## Cu4 In4 Mg3 Pb3 (Cm, no. 8), ordering with Cm symmetry, 88% of pairs unlike
optPBE-vdW results
remark: doubtful: it includes the strain energy of another functional's geometry
energy relative to the C2/m ordering with 100% unlike pairs: -1.111 meV per atom